Calculated properties

Task: estimate the r²SCAN+rVV10 result for the reaction Hf-O + H2O → Hf-OH + H-O of one molecule with one Hf-O bond in HfSiO<sub>4</sub> in non-crystalline form (at a representative 1.98 Å Hf–O bond, with the attacked Hf coordinated by 6 O, and the leaving O by 1 Si and 1 Hf at 134° to that bond) (remark: barely checked against measurements; a learned potential made the glass; other bonds change too; probably about 0.2 eV too low, to judge by coupled cluster on molecules; the search is unsure in glasses with a metal; the attacked bond doesn't fully break).
Answer: TS energy (relative to the isolated molecule and bare glass) 0.41 eV

Task: estimate the HSE06-D3(BJ)//r²SCAN+rVV10 result for the reaction [C2F3O2]* + MoCl5 → Cl* + [C2F3O2]MoCl4 at a full inhibitor layer of CF3COOH (bound by CF3COOH + NH2* → C2O2F3* + NH3; 3.4 per nm²), less one molecule per cell, on amorphous Si3N4 with 4.3 NH2 and 4.3 NH per nm² (1.16 nm² cell) (remark: not checked against measurements; its edge-sharing tetrahedra may be unusually reactive; one patch of a glass that a learned potential made; the slab has a lower form).
Answer: energy of the transition state with respect to the separated reactants 1.49 eV, surface reaction barrier starting from the adsorbed state 2.64 eV, ΔE<sub>r</sub> for forming the adsorbed products from the non-interacting reactants -0.30 eV and E(separated products) − E(separated reactants) 0.30 eV

Q: What does optB88-vdW//r²SCAN+rVV10 give for the reaction O-H* + MoO2Cl2 → O-MoO2Cl* + HCl at a full inhibitor layer of butylphosphonic acid (bound by BuPO3H2 + OH* → PC4H10O3* + H2O; 5.4 per nm²), less one molecule per cell, on a-Al<sub>2</sub>O<sub>3</sub> (7.2 OH/nm²) (lateral cell area: 1.11 nm²) (remark: not checked against measurements; a higher saddle may lie on the way; one patch of a glass that a learned potential made; the reference layer relaxed to a lower form; the slab has a lower form)?
A: The energy of the transition state with respect to the separated reactants is -0.24 eV and the surface reaction barrier starting from the adsorbed state is 0.98 eV.

Q: What does r²SCAN+rVV10 give for the reaction Ru(C6H6)(chd) → C12H13Ru* + H* (by C-H scission; Ru(C6H6)(chd) = (benzene)(1,3-cyclohexadiene)ruthenium) on Mo(110) (clean surface) (lateral cell area: 1.12 nm²) (remark: this method missed its lab check on barriers)?
A: The energy of the transition state with respect to the separated reactants is -3.71 eV.

Task: estimate the RPBE//r²SCAN+rVV10 result for the ligand transfer F* + AlCl(CH3)2 → Cl* + AlF(CH3)2, which hands Cl to a top Hf atom (originally bonded to 6 F) on amorphous HfF<sub>4</sub> (a-HfF<sub>4</sub>) (lateral cell area of 1.39 nm²) (remark: r2SCAN+rVV10 missed its lab check on barriers; a barrierless path may exist; a lower path may exist; much of the barrier may be the way back from a partly reacted state; one site of one small amorphous model).
Answer: E<sub>TS</sub> − E<sub>separated</sub> reactants 0.23 eV and reverse reaction barrier with the products still adsorbed 0.47 eV

Q: What does r²SCAN+rVV10 give for the reaction Si-H + H2O → Si-OH + H2 of one molecule with one Si-H bond in amorphous SiCN:H dielectric whose H atomic fraction is 39% (represented by Si<sub>36</sub>N<sub>22</sub>C<sub>28</sub>H<sub>54</sub>) (local environment of one typical 1.49 Å bond: 1 H, 1 N and 2 C around the attacked Si, 1 Si on the leaving H) (remark: barely checked against measurements; the glass is a bond-switching model; probably about 0.2 eV too low, to judge by coupled cluster on molecules)?
A: The TS energy (relative to the isolated molecule and bare glass) is 1.46 eV and the transition-state energy above the molecule's lowest state beside the bond is 2.12 eV.

Q: What does r²SCAN+rVV10 give for the reaction O-H* + Ru(PhEt)(Et-chd) → O-Ru(PhEt)(Et-chd·H)* (Ru(PhEt)(Et-chd) = (1-ethyl-1,4-cyclohexadiene)(ethylbenzene)ruthenium) at a full inhibitor layer of acetic acid (bound by AcOH + OH* → C2H3O2* + H2O; 3.4 per nm²), less one molecule per cell, on a-SiO<sub>2</sub> (4.1 OH/nm²) (lateral cell area: 1.45 nm²) (remark: not checked against measurements; a spectator ligand has slipped on or left its metal; an unconfirmed saddle; one patch of a glass that a learned potential made; the slab has a lower form)?
A: The energy of the transition state with respect to the separated reactants is 0.91 eV and the ΔE‡ shift of the TS level by the inhibitor (inhibited − uninhibited, best site on each) is 1.71 eV.

Task: estimate the rev-vdW-DF2//r²SCAN+rVV10 result for the reaction [C5H7O2]* + MoOF4 → F* + [C5H7O2]MoOF3* at a full inhibitor layer of acetylacetone (enol) (bound by Hacac → C5H7O2* + ½ H2; 3.4 per nm²) on bare TiN(100) surface (lateral cell area: 1.78 nm²) (remark: not checked against measurements).
Answer: energy of the transition state with respect to the separated reactants 0.29 eV and ΔE<sub>r</sub> for forming the adsorbed products from the non-interacting reactants -0.56 eV

Task: estimate the ωB97M-V//r²SCAN+rVV10 result for the reaction O-H* + Hf(NMe2)4 → O-Hf(NMe2)3* + HNMe2 (Hf(NMe2)4 = tetrakis(dimethylamido)hafnium) at a full inhibitor layer of bis(dimethylamino)dimethylsilane (bound by SiMe2(NMe2)2 + H* → SiC4H12N* + C2H7N; 3.1 per nm²), less one molecule per cell, on a-Ta<sub>2</sub>O<sub>5</sub> (4.7 OH/nm²) (lateral cell area: 1.27 nm²) (remark: not checked against measurements; from a constrained structure, not a true saddle; one patch of a glass that a learned potential made; the slab has a lower form).
Answer: energy of the transition state with respect to the separated reactants -0.88 eV and surface reaction barrier starting from the adsorbed state 0.16 eV

Q: What does optB88-vdW//r²SCAN+rVV10 give for the reaction ZrCl4 → ZrCl3* + Cl* at a full inhibitor layer of (dimethylamino)trimethylsilane (bound by SiMe3(NMe2) → SiC5H14N* + ½ H2; 2.0 per nm²) on W(110) (clean surface) (lateral cell area: 1.48 nm²) (remark: not checked against measurements; a higher saddle may lie on the way; an unconfirmed saddle; the inhibitors move aside, over an unknown barrier)?
A: The energy of the transition state with respect to the separated reactants is -1.32 eV and the surface reaction barrier starting from the adsorbed state is 0.22 eV.

Q: What does optB88-vdW//r²SCAN+rVV10 give for the reaction RuO4 → RuO3* + O* at a full inhibitor layer of 1,3-dimethylimidazol-2-ylidene (bound by IMe → C5H7N2* + ½ H2; 3.8 per nm²), less one molecule per cell, on bare Ru(0001) (1.57 nm² cell) (remark: not checked against measurements; from a constrained structure, not a true saddle; its electronic state is in doubt)?
A: The energy of the transition state with respect to the separated reactants is -4.54 eV and the ΔE‡ shift of the TS level by the inhibitor (inhibited − uninhibited, best site on each) is 0.02 eV.

Task: estimate the rev-vdW-DF2//r²SCAN+rVV10 result for the reaction Hf(NMe2)4 → C8H23HfN4* + H* (by C-H scission; Hf(NMe2)4 = tetrakis(dimethylamido)hafnium) at a full inhibitor layer of acetylacetone (enol) (bound by Hacac → C5H7O2* + ½ H2; 2.4 per nm²) on Pt(111) (clean surface) (lateral cell area: 1.67 nm²) (remark: not checked against measurements).
Answer: energy of the transition state with respect to the separated reactants -0.07 eV, surface reaction barrier starting from the adsorbed state 0.62 eV, ΔE‡ shift of the TS level by the inhibitor (inhibited − uninhibited, best site on each) 2.70 eV and ΔE<sub>r</sub> for forming the adsorbed products from the non-interacting reactants -0.71 eV